Compound & Case & Method & Remark & Energy cost of releasing the etch product from the surface into the gas phase [eV] \\
\hline
amorphous AlF3 & reaction Al(HCOO)* + 2 F* → Al vacancy + AlF2(HCOO)(g) at a top Al atom (originally bonded to 5 F), 1.39 nm² cell & r2SCAN+rVV10 & not checked against measurements; one site of one small amorphous model & 4.43 \\
fluorinated α-Al$_{2}$O$_{3}$(0001) with 15.3 F/nm² & reaction Al(OCH3)2* + F* → Al vacancy + AlF(OCH3)2(g) at a top Al atom (originally bonded to 3 O and 3 F), surface unit cell of 1.37 nm² & HSE06-D3(BJ)//r2SCAN+rVV10 & not checked against measurements; a state may be metastable & 5.25 \\
amorphous HfO2 with 6.7 F per nm² & reaction Hf(HCOO)4* → Hf vacancy + Hf(HCOO)4(g) at a top Hf atom (originally bonded to 5 F and 1 O), 1.19 nm² cell & ωB97M-V//r2SCAN+rVV10 & not checked against measurements; a state may be metastable; one patch of a glass that a learned potential made; the surface is metastable, as it has a lower form & 5.63 \\